First-principles data

| crystal | system | theory | remark | pre-reactive complex energy relative to the separated reactants (free molecule and empty glass) [eV] |
|---|---|---|---|---|
| hydrogenated amorphous silicon carbonitride (SiCN:H) with 39% H (modelled as Si36N22C28H54) | reaction Si-C + HBr → Si-Br + H-C of one molecule with one Si-C bond, at one 1.87 Å bond picked for a low product, with the attacked Si bonded to 1 H, 1 N and 2 C, and the leaving C to 4 Si at angles of 104°, 108° and 129° to the bond | r²SCAN on r²SCAN+rVV10 geometries | not checked against measurements; the glass is a bond-switching model | -0.18 |
| methyl-terminated OSG (SiCOH) with Me/Si ≈ 0.67 (Si₂₇C₁₈O₄₅H₅₄ cell) | reaction Si-CH3 + HBr → Si-Br + CH4 of one molecule with one Si-CH3 bond, attack at the Si of one SiO3C1 unit, 1.83 Å bond taken as typical, leaving C attached to 3 H and 1 Si at 109°, 110° and 113° to this bond | r²SCAN+rVV10 | not checked against measurements; the glass is a bond-switching model | -0.44 |